Calculated properties

hexagonal indium nitride, Au substituting for In (AuIn)
functional: r2SCAN with HSE06 band edges
remark: an unsure finite-size correction; spin-orbit coupling matters here, and is left out; less sure for a partly filled d or f shell; this method missed its lab check
transition level ε(2+/1+) measured from the VBM: 0.40 eV
transition level ε(2+/1+) measured down from the CBM: 0.28 eV

decomposition of chemisorbed or physisorbed SiCl₃OCH(CH₃)₂ to surface-bound SiCl₂OCH(CH₃)₂ and Cl on Si/Ti-terminated Ti₅Si₃(0001)
functional: r2SCAN+rVV10//rev-vdW-DF2
remark: not checked against measurements; run without spin, with rev-vdW-DF2's change with spin added; the program warned about an electronic state
ΔEr (each adsorbed species calculated separately): -2.49 eV

Nb substituting for Mo next to O substituting for Se in free-standing single-layer 2H-MoSe₂
functional: rev-vdW-DF2
remark: a lower bound, as the guest's own compounds aren't counted; not checked against measurements
formation energy E_f (q = 0, Mo-rich, μ_Nb from bcc Nb, μ_O from O₂ gas): -3.19 eV
formation energy E_f (q = 0, Se-rich, μ_Nb from bcc Nb, μ_O from O₂ gas): -4.11 eV

α-cristobalite SiO₂(101) surface with 4.9 single silanols/nm², etch step (*NH)SiF2(CH3) + HCl(g) → *NH2 + SiClF2(CH3)(g) (HCl breaking the last Si-N back bond), 1.63 nm² supercell
functional: HSE06-D3(BJ)//r2SCAN+rVV10
remark: not checked against measurements
pre-reaction adsorption energy (negative = favorable): -0.36 eV
energy of reaction for infinitely separated reactants and products: 0.06 eV
reaction energy ΔE at the most favourable site found (isolated reactants to isolated products): -0.05 eV
energy change on forming the adsorbed products from the separated reactants: -0.46 eV
desorption energy of the gas-phase product: 0.52 eV

Zn₄SeS₃ (#215), Ar interstitial defect (Arᵢ), ordered alloy
functional: DFT-r2SCAN
argon Bader net charge at a total defect charge of +2: -0.03 e
argon Bader net charge at a total defect charge of 0: -0.06 e

amorphous In-Ga-Zn oxide (In:Ga:Zn = 2:3:1), In atom (bonded to 5 O and 1 H; to 5 O without the defect; 1.96 Å from the defect) at interstitial H (charge -1; as H on metal; nearest metals In at 1.9 Å, In at 2.0 Å, Ga at 2.7 Å, In at 3.1 Å and Zn at 3.2 Å)
functional: DFT-r2SCAN
remark: such values missed their lab check, which had only other elements; a learned potential made the glass; usually not the lowest form at this charge; includes a lasting rearrangement of the glass
¹¹⁵In nuclear quadrupole coupling constant (C_Q): 173 MHz
electric field gradient asymmetry parameter: 0.64

reaction Rh(Me-amd)(CO)2* + H* → Rh(CO)2* + HMe-amd* on Rh(111) precovered with 10.2 H per nm², 1.57 nm² cell, HMe-amd: N,N'-dimethylacetamidine, Me-amd: N,N'-dimethylacetamidinate
functional: harmonic transition-state theory on rev-vdW-DF2
remark: this method missed its lab check on clean surfaces' barriers; a ligand is bound by another atom than usual; the barrier may be far too high, as the path may not begin at the reactant's lowest pose; DFT didn't follow the whole path; may be too fast, as any rise to the separated fragments isn't counted
log10 of the forward rate constant in site⁻¹ s⁻¹ at 200 °C and unit coverages: 2.5
log10 of the forward rate constant in site⁻¹ s⁻¹ at 300 °C and unit coverages: 4.5
log10 of the forward rate constant in site⁻¹ s⁻¹ at 400 °C and unit coverages: 5.9

Pbcn ZrO₂ (011) slab in vacuum (7 cation layers), indexing cell: 5.0 × 5.6 × 5.2 Å, adsorbates: none
functional: one-shot HSE06 on r2SCAN+rVV10 orbitals and geometries
remark: not checked against measurements; the Pbcn crystal isn't quite a minimum; it may have no barrier to the lower form; only metastable
surface energy (mean of both faces): 1.60 J/m^2

wurtzite zinc oxide (#186), Cu–vacancy defect pair (CuZn–VO), charge 0, spin 1/2, about Cs symmetry, nucleus: O with 4 Zn at 1.97 to 2.01 Å, 3.12 Å from the atom with the most spin
functional: DFT-HSE06
remark: this charge is never the stable one
principal component of A(¹⁷O) with the smallest absolute value: -0.64 MHz
oxygen-17 hyperfine interaction tensor eigenvalue with the middle absolute value: -0.71 MHz
¹⁷O HFC principal value Aii (greatest in magnitude): -3.96 MHz
core correction A1c to the ¹⁷O Fermi-contact hyperfine coupling: 0.66 MHz

Mo-O bond breaking by acid hydrolysis (H₃O⁺, aqueous) in the MoO₂(OH)-OMoO₂OH cluster model of MoO₃, etchant 1 mol dm⁻³, 1 additional explicit solvent water, hydrolytic cleavage
functional: B3LYP-D4/C-PCM
remark: this method missed its lab check; rough, as its top isn't a saddle; the metal has fewer neighbors than in many solids, so may react far more easily than its film; the metal may hold too few waters; with so few waters the barrier may be far off; ωB97M-V's barriers on metals are below measured ones; forms with a further bridge, which can be much lower, were left out
free energy rise between the two structures that determine the ωB97M-V barrier (25 °C): 45.4 kJ mol⁻¹

amorphous oxide with a metal composition of In:Ga:Zn = 2:1:1, In atom (bonded to 5 O; 3.48 Å from the defect) at an O vacancy (charge +2; the missing O was bonded to 2 In, 1 Ga and 1 Zn; nearest metals In at 2.1 Å, Ga at 2.4 Å, In at 2.7 Å, Zn at 2.7 Å and In at 3.5 Å)
functional: LAK on r2SCAN geometries
remark: such values missed their lab check, which had only other elements; a learned potential made the glass
¹¹⁵In nuclear quadrupole coupling constant (C_Q): -313 MHz

palladium silicide (#189), Ru substituting for Si (RuSi), energetically preferred site among the inequivalent ones
functional: RPBE on r2SCAN geometries
remark: not checked against measurements
dissolution energy of Ru with elemental bulk Ru and Si as reference states: 3.26 eV

single Mo adatom on the Si-terminated C11b MoSi₂(001) surface, bulk-truncated surface, most stable termination
functional: DFT-PBEsol
remark: the same calculation in r2SCAN missed its lab check on pure metals' adatoms; its lowest form is Mo on Si's site plus Si adatom; this ideal face wouldn't be stable in equilibrium
hopping barrier: 1.14 eV
migration barrier counted from the lowest metastable state on its path: 0.60 eV
saddle-point energy relative to the unreconstructed defect: 0.50 eV

chlorinated m-HfO₂(1̄11) with 9.2 Cl/nm², reaction Hf* + 4 Cl* + 4 CH3COOH(g) → Hf vacancy + Hf(CH3COO)4(g) + 4 HCl(g) at a top Hf atom (originally bonded to 4 O and 3 Cl), surface unit cell of 1.31 nm²
functional: rev-vdW-DF2//r2SCAN+rVV10
remark: r2SCAN+rVV10 missed its lab check on which materials etch; includes the strain of a crowded layer; may include a rearrangement of the surface
overall reaction energy per removed atom: 0.49 eV

CuAu-ordered GaAlAs₂, K substituting for Al (KAl), ordered alloy
functional: DFT-HSE06
transition level ε(1-/2-) measured from the VBM: 0.98 eV
transition level ε(1-/2-) measured down from the CBM: 0.86 eV

splitting of CCHCHC(O)CCHCHC* into co-products CCHCHCO* and CCHCHC* on the (111) face of platinum
functional: harmonic transition-state theory on r2SCAN+rVV10//rev-vdW-DF2
remark: the same calculation in rev-vdW-DF2 missed its lab check on barriers
log₁₀ of the forward rate constant kf (s⁻¹) at 200 °C: 4.4
log₁₀ of the forward rate constant kf (s⁻¹) at 300 °C: 5.9
log₁₀ of the forward rate constant kf (s⁻¹) at 400 °C: 7.0
log10(k_rev/s⁻¹) at 300 °C, per site at unit coverages: 0.2

hafnon (hafnium silicate), Si–Y defect pair (SiHf–YHf), charge state -2, C1 symmetry
functional: PBEsol at r2SCAN's lattice
mean Si–O distance (defect Si to 3 O neighbours): 1.768 Å

aqueous [PbBr(H2O)4]⁺, roughly square pyramidal, singlet
functional: ωB97M-V/SMD//B3LYP-D4 with 12 explicit outer waters
net IAO charge on the outer-sphere waters: 0.30 e

Σ7 (321) symmetric tilt boundary about [1̄11] in CsCl-type RuAl with tungsten in place of ruthenium, solute coverage of 1.0 nm⁻²
functional: LAK + Landauer transport
remark: the same calculation in r2SCAN missed its lab check on pure metals' clean boundaries; may not be converged
segregation-induced change in GB specific resistance: -0.030 fΩ m²
area-specific resistance: 1.15 fΩ m²
mean electron reflectivity: 61.1 %
Landauer conductance per unit area: 0.5304 ×10¹⁵ S/m²

clean (110) surface of tantalum, O atom (bonded to 3 Ta of the surface; one of 2 alike) of reacted O2 (split into 2 × O (on Ta)), coverage = 0.81/nm2
functional: PBEsol ΔSCF on r2SCAN+rVV10 geometries
remark: other products may be lower
O 1s core-level binding energy relative to EF (calibrated against one experimental peak): 530.81 eV

wurtzite gallium nitride, Pd substituting for Ga (PdGa), charge -1, spin 1, about Cs symmetry, nucleus: N with 3 Ga at 1.90 to 1.91 Å and 1 Pd at 2.14 Å, 2.14 Å from the atom with the most spin
functional: PBEsol on HSE06 geometries
¹⁴N isotropic hyperfine coupling constant: 13.9 MHz
axial part b of the ¹⁴N hyperfine interaction (A∥ = a_iso + 2b): 5.26 MHz
CQ(¹⁴N): 0.56 MHz
spin-up minus spin-down electron count in the atom's Voronoi cell: 0.239 electrons

H interstitial in amorphous In-Zn-O (In:Zn = 2:1), sample #7 (168 atoms), Fermi level at the CBM, relative to ½H₂
functional: HISS
remark: a learned potential made the glass; not checked against measurements
formation energy of the energetically most favourable site, charge +1: -1.18 eV

barium titanate (#99), tetragonal perovskite phase, [101] shear on (010), remaining stresses relaxed to zero
functional: DFT-r2SCAN
remark: not checked against measurements; in r2SCAN the structure is unstable, or nearly so, even before it's strained; the structure may change to another form before the highest stress; the functionals may not fail in the same way; earlier instabilities weren't tested; the crystal gives way abruptly
engineering shear strain γm corresponding to the stress maximum: 35.9 %

the reaction OH* → H* + O* on Si-terminated Mo3Si(110) precovered with 17.7 O per nm², 1.35 nm² cell
functional: rev-vdW-DF2
remark: this method missed its lab check on clean surfaces' barriers; the layer has a lower arrangement that the search missed; the barrier may be too high, as the path starts above the reactants' lowest state; the surface itself rearranges; counts from the reactant's rearranged layer; the top may be too high, as its layer is in a higher form than the reactant's; may include a further rebuilding of the surface
transition-state energy relative to that on the clean surface, both referenced to the gas phase: 0.02 eV

amorphous oxide with a metal composition of In:Ga:Zn = 10:1:1, H atom (neighbours Ga at 1.66 Å (which has 4 O), In at 2.10 Å (5 O); nearest O at 2.65 and 2.70 Å) at an O vacancy holding two H (charge +2; as one H on metal and a hydroxyl; the missing O was bonded to 3 In and 1 Ga; nearest metals Ga at 1.8 Å, In at 2.2 Å, In at 2.5 Å, In at 2.8 Å and In at 3.6 Å)
functional: HSE06 on r2SCAN geometries
remark: such values missed their lab check, which had only other elements; a learned potential made the glass; includes a lasting rearrangement of the glass
electric quadrupole coupling constant C_Q of the ²H nucleus: 0.066 MHz
electric field gradient asymmetry parameter: 0.13

amorphous In-Ga-Zn oxide (In:Ga:Zn = 1:1:2), Zn atom (bonded to 4 O and 1 H; to 4 O without the defect; 1.97 Å from the defect) at an O vacancy holding two H (charge 0; as two H on metals; the missing O was bonded to 1 In, 1 Ga and 2 Zn; nearest metals In at 2.1 Å, Zn at 2.1 Å, Zn at 2.1 Å, Ga at 2.5 Å and Zn at 3.4 Å)
functional: HSE06 on r2SCAN geometries
remark: such values missed their lab check; a learned potential made the glass
C_Q(⁶⁷Zn): -7.3 MHz

rutile tin dioxide (#136), Zn substituting for Sn (ZnSn), charge +1, spin 3/2, about Cs symmetry, nucleus: Zn with 3 O at 1.94 to 1.95 Å, part of the defect, 2.36 Å from the atom with the most spin
functional: DD-PBE0 on HSE06 geometries
remark: a lower, rearranged state exists; the isotropic part lacks core polarization
⁶⁷Zn Fermi contact parameter a: -5.20 MHz
b(⁶⁷Zn) (hyperfine convention A∥ = a + 2b): 0.27 MHz

disilicon dinitride oxide (#36), vanadium substituting for Si, lowest-energy configuration for each charge state
functional: DFT-r2SCAN
remark: not checked against measurements
lowest eigenvalue of the elastic dipole tensor in charge state +1, with the Fermi level at the VBM (positive for lattice expansion): 0.6 eV
intermediate principal value of the elastic dipole tensor (positive = expansive) for charge state +1, Fermi level at the VBM: 2.3 eV
elastic dipole tensor, max. principal value (q = +1, EF at VBM, > 0 for expansion): 3.1 eV

alpha-alumina (#167), Ge–Ge defect pair (GeAl–GeAl), charge -1, spin 1/2, about C1 symmetry, nucleus: Al with 6 O at 1.82 to 1.99 Å, 2.85 Å from the atom with the most spin
functional: DFT-HSE06
remark: this charge is never the stable one; the isotropic part lacks core polarization
isotropic component of the aluminum-27 hyperfine interaction: -4.78 MHz
b(²⁷Al) = (A∥ − A_iso)/2: 0.49 MHz

amorphous indium-zinc oxide (1:3 In:Zn), O atom (bonded to 4 In; 3.36 Å from the defect) at interstitial H (charge -1; as H on metal; nearest metals Zn at 1.7 Å, In at 1.9 Å, Zn at 2.2 Å, In at 2.5 Å and Zn at 2.9 Å)
functional: DFT-r2SCAN
remark: such values missed their lab check; a learned potential made the glass; usually not the lowest form at this charge
electric quadrupole coupling constant C_Q of the O-17 nucleus: 2.06 MHz
electric field gradient asymmetry parameter: 0.51

amorphous HfO₂ film with TaN(001) top and bottom electrodes and 4.8 × 10¹⁴ cm⁻² of extra oxygen, Hf atom (bonded to 5 O at 2.01 to 2.07 Å; bonded to the added O; 2.8 Å into the amorphous HfO2 from the electrode's outer plane) at O on N's site (0.9 Å outside the electrode's outer plane) in a stack
functional: LAK ΔSCF on r2SCAN geometries
remark: atoms' shifts narrowly missed their lab check; one small model of the interface; the stack has a lower, rebuilt form; without the defect, a final state screened by an electron from the metal, up to 1 eV under the poorly screened one; a final state screened by an electron from the metal, up to 1 eV under the poorly screened one; the frozen core made Hf's shifts 21% too large in test molecules
Hf 4f core-level shift relative to the same atom in the defect-free structure: -0.22 eV

SiGe (F-43m) with V on 6.25% of the Ge sites (1.5×10²¹ cm⁻³), ordered alloy, periodic array of neutral dopants, at the undoped r2SCAN lattice, no spin-orbit coupling
functional: TASK on r2SCAN geometries
remark: not checked against measurements
average energy of the majority-spin V d states in the valence band relative to the VB edge: -0.79 eV
bottom of the majority-spin V d level in the valence band (above the valence band edge): -2.03 eV
majority-spin V d level top in the VB, measured from the VBM: -0.20 eV
V d level filling (majority spin, valence band): 99 %
share on V of the majority-spin V d level in the valence band: 53 %